Simulation summary

Crystal, Space group, Method, Remark, Alloy formation enthalpy from the P-3m1 parent compounds Rb3RhCl6 and Rb3RhF6 [meV/atom]
Rb3RhCl5F, No. 8, r2SCAN, doubtful: the cell and its end members may not have kept one structure, 6.664